When wolframite InTaO4 (space group P2/c) is calculated with r2SCAN, the calculated minimum direct band gap is 4.45 eV.
We ran PBE0 on Fe2GeO4 (space group Fd-3m) and found that its calculated minimum direct band gap is 2.91 eV. In experiments on it, the optical gap is 2.3 eV (spinel, single crystal, approximate, optical absorption edge).
When Na$_{2}$CdGe$_{2}$Se$_{6}$ (space group Cc, #9) is calculated with r2SCAN, the calculated minimum direct band gap is 1.91 eV.
When Sr2CuO2Cl2 (space group I4/mmm) is calculated with r²SCAN+D3, the calculated minimum direct band gap is 1.25 eV.
We ran HSE06 on Bi$_{3}$FeMo$_{2}$O$_{12}$ (space group C2/c, #15) and found that its calculated minimum direct band gap is 3.67 eV.
When rhombohedral B$_{4}$C (space group R-3m, #166) is calculated with r²SCAN-L, the calculated minimum direct band gap is 1.68 eV. As measured, it has a band gap of 2.09 eV (boron carbide, exact stoichiometry not stated; later revised value).
We ran rev-vdW-DF2 on RbInS$_{2}$ (space group C2/c, #15) and found that its calculated minimum direct band gap is 2.06 eV.
We ran B3LYP on RhSi (space group P2$_{1}$/c, #14) and found that its calculated minimum direct band gap is 0.71 eV.